Calculated properties

Q: What does WC give for Pb2ZrSnO6 in Pmm2, #25 (under biaxial strain of +2% in the (001) plane, other dimensions fixed) (remark: doubtful)?
A: The harmonic average of the effective mass of holes over crystal directions is 1.750 m₀.

Task: estimate the PBEsol result for Rh4Co5Ni in P-6m2, #187 (+1% uniaxial strain parallel to [11-20]).
Answer: net magnetic moment μ 1.01 μB per atom